- ordered Ba0.5Ca0.5F (R-3m, rhombohedral), (10-10) slab, 11.3 Å film: HSE06 hybrid DFT workfunction 2.44 eV
- Hf3 S2 Se6 Ta1 (P2/m, monoclinic), V_Se^0 (next to 1 Hf and 2 Ta), 36-atom cell, from the pure elements: vdW-DF-C09 (remark: doubtful: it includes the strain energy of another functional's geometry) defect formation energy 2.87 eV
- C3 Hf2 Zr1 (P-3m1, trigonal), V_Zr^0, 36-atom cell: SCAN electronic density of states near the Fermi level (within about 0.4 eV) 0.284 states/eV per atom
- CuZn2P2O8 (P-1): BEEF-vdW (remark: doubtful: it includes the strain energy of another functional's geometry) formation energy from the elements -1.81 eV per atom